r2SCAN meta-GGA predicts that Ba2Sn3O8 (barium tin oxide) in C2/m (absolute temperature 300 K) has a force from third-order IFCs as % of that from second-order IFCs at classical thermal displacements of 15, a 100 × τ_4ph⁻¹/τ_total⁻¹ for heat-carrying modes of 3 and a coherences' conductivity κC as a percentage of total lattice thermal conductivity of 3.
r2SCAN + SOC gives electron transport in Ca2AgTaO6 (calcium silver tantalum oxide) in P2_1/m (remark: The undoped crystal's own electrons and holes change the coefficient by 10 μV/K or more up to 10¹⁸ per cm³ at 600 K and up to 10¹⁹ at 900 K, and the second set's often at heavier doping and lower temperature too. Those values hang on the gap, and on giving electrons and holes the same relaxation time. r2SCAN usually makes a gap too narrow. HSE06 gives these bands a gap of 1.67 eV) a Seebeck coefficient α for a doping density of 1e+18/cm³ at 900 K of -152 uV/K, a Seebeck coefficient α for a doping density of 1e+19/cm³ at 900 K of -408 uV/K, a Seebeck coefficient α for a doping density of 1e+20/cm³ at 900 K of -341 uV/K and a Seebeck coefficient α for a doping density of 1e+21/cm³ at 900 K of -160 uV/K.